compound	case	functional	remark	¹⁷O quadrupole coupling constant (C_Q) [MHz]	quadrupolar asymmetry parameter ηQ
amorphous In-Zn-O with In:Zn = 1:3	O atom (bonded to 1 In and 3 Zn; 2.98 Å from the defect) at an O vacancy (charge 0; the missing O was bonded to 1 In and 3 Zn; nearest metals Zn at 1.7 Å, Zn at 1.9 Å, In at 2.2 Å, Zn at 2.4 Å and Zn at 3.1 Å)	r2SCAN meta-GGA	such values missed their lab check; a learned potential made the glass; it may ionize in a larger cell; the sign means little, as η is near 1	-1.55	1